Zn2Ga2Sn2BiSb5 (C2) | hybrid DFT (HSE06) | formation energy referenced to the Imm2 phases of ZnGaSnSb3 and ZnGaSnBi3 0.682 meV atom⁻¹
Bi2GaSbSnZn (Imm2) | AM05 | formation energy referenced to the Imm2 phases of ZnGaSnSb3 and ZnGaSnBi3 -2.633 meV atom⁻¹